{"compound": "α-quartz SiO2", "space_group": "P3221", "system": "Al on Si's site next to a vacancy of O, charge 0, spin 1/2, about C1 symmetry, nucleus: O with 2 Si at 1.61 to 1.63 Å, 1.61 Å from the atom with the most spin", "method": "r2SCAN on HSE06 geometries", "remark": "this charge is never the stable one", "¹⁷O quadrupole coupling constant [MHz]": -5.51, "integrated spin magnetization in the atom's Voronoi volume [electrons]": 0.042}
{"compound": "monoclinic HfO2", "space_group": "P21/c", "system": "interstitial B, charge -2, spin 1/2, about C1 symmetry, nucleus: O with 3 Hf at 2.02 to 2.13 Å, 2.68 Å from the atom with the most spin", "method": "r2SCAN on HSE06 geometries", "remark": "this charge is never the stable one", "¹⁷O quadrupole coupling constant [MHz]": 0.83, "integrated spin magnetization in the atom's Voronoi volume [electrons]": 0.033}
{"compound": "α-Al₂O₃", "system": "Hf_Al, charge 0, spin 1/2, about C3 symmetry, nucleus: O with 4 Al at 1.86 to 1.98 Å, 3.3 Å from the atom with the most spin, mean of 3 alike", "method": "r2SCAN on HSE06 geometries", "¹⁷O quadrupole coupling constant [MHz]": 2.21, "integrated spin magnetization in the atom's Voronoi volume [electrons]": 0.033}